Calculated properties

SevenNet-l3i5 (machine-learned potential) predicts that Al2Ga2STe5 (space group Cm) has a lowest zone-centre optic mode frequency (negative when imaginary) of 19.91 cm^-1.
hybrid DFT (HSE06) predicts that Y2RePt3Si4 (space group P-4m2) has a lowest zone-centre optic mode frequency (negative when imaginary) of 65.49 cm^-1.
SevenNet-l3i5 (machine-learned potential) predicts that Co3Al4 (space group I4/mmm) has a lowest zone-centre optic mode frequency (negative when imaginary) of 128.2 cm^-1.
Measurements on SiO2 (amorphous) find an electronic permittivity of 2.25 and a refractive index of 1.46 (infrared). Measurements on SiO2 (quartz, P3121) find a size of the birefringence of 0.009 (amethyst quartz). DFT (r2SCAN) predicts that SiO2 (space group I41/amd) has a lowest zone-centre optic mode frequency (negative when imaginary) of -30.33 cm^-1, an ε∞ (isotropic average) of 1.819, a mean long-wavelength refractive index of 1.349 and an extraordinary minus ordinary refractive index of -0.002.